DFT results

Calculations on amorphous solid Ru$_{35}$Nb$_{65}$ (formed by rapid cooling of the melt) with PBEsol (remark: not fully relaxed; a learned potential made the glass) yield a shortest Ru–Ru nearest-neighbor distance of 2.50 angstrom, a min. Ru-to-Nb NN distance of 2.43 angstrom and a shortest Nb–Nb nearest-neighbor distance of 2.55 angstrom.
Calculations on amorphous Ru35Ta65 (melt-quenched) with PBEsol (remark: a learned potential made the glass) yield a shortest Ru–Ru nearest-neighbor distance of 2.43 angstrom, a min. Ru-to-Ta NN distance of 2.38 angstrom and a shortest Ta–Ta nearest-neighbor distance of 2.53 angstrom.